Calculated properties

- amorphous Ta2O5 film surface with an areal OH density of 4.7/nm², reaction O-H* + Hf(MeCp)2Me(OMe) → O-Hf(MeCp)2Me* + MeOH (Hf(MeCp)2Me(OMe) = methoxo(methyl)bis(methylcyclopentadienyl)hafnium), 1.27 nm² supercell: r2SCAN+rVV10 (remark: one patch of a glass that a learned potential made; the slab has a lower form) length of the new Hf-O bond in the product 2.04 Å
- amorphous HfO2 film surface with an areal OH density of 6.7/nm², reaction HfCpCl3 → Hf(C5H5)Cl2* + Cl* (HfCpCl3 = trichloro(cyclopentadienyl)hafnium), 1.19 nm² supercell: r2SCAN+rVV10 (remark: one patch of a glass that a learned potential made) length of the new Hf-O bond in the product 2.04 Å, length of the new Cl-Hf bond in the product 2.60 Å
- amorphous SiO2 with 4.1 OH per nm², reaction O-H* + O-Hf(NEtMe)3* → (O)2Hf(NEtMe)2* + HNEtMe (later ligand exchange; following O-H* + Hf(NEtMe)4 → O-Hf(NEtMe)3* + HNEtMe; the grafted Hf is bonded to one O of the surface), 1.45 nm² cell: r2SCAN+rVV10 (remark: may be largely strain; one patch of a glass that a learned potential made) length of the new Hf-O bond in the product 2.01 Å